crystal; symmetry; method; result
Tl4CrSe4; C2/m; r²SCAN+rVV10; energy of formation -0.50 eV/atom
NdZn5; P6/mmm; r2SCAN meta-GGA; "wavelength (dip in reflectance) 490 nm; reflectance (dip in reflectance) 53 %"
manganese(II) aluminate; Imma, #74; r²SCAN+U; "mean Bader charge (Mn) 1.50 e; mean Bader charge (Al) 2.57 e; mean Bader charge (O) -1.66 e"
K2RhH2F8; P21/c; r2SCAN meta-GGA; electron mass (along a) 12 m_e